First-principles data

* beta-WSi2, vanadium-on-Si substitution, 1 in 18: GGA-PBEsol substitution energy E_sub 1.08 eV
* 1T-TiTe2 in P-3m1, trigonal, Sb-on-Ti substitution, 1 in 9: HSE06+D3(BJ) substitution energy E_sub 3.00 eV
* Ti3Pt4Si4 in C2/m, monoclinic, Ga-on-Si substitution (next to 6 Pt and 3 Ti), 1 in 12: r²SCAN substitution energy E_sub 0.43 eV
* Ru2GaB in P21/m, monoclinic, Si-on-Ga substitution, 1 in 8: SevenNet-0 (machine-learned potential) substitution energy E_sub -0.51 eV